Simulation summary

## diamond (111) (H-terminated apart from the reacting site), reaction NH3(g) → NH2* + H* (dissociative adsorption) at two neighbouring top atoms (bare C and bare C), in-plane supercell area 0.88 nm²
r2SCAN+rVV10 results
length of the new N-C bond in the product: 1.47 Å
length of the new H-C bond in the product: 1.10 Å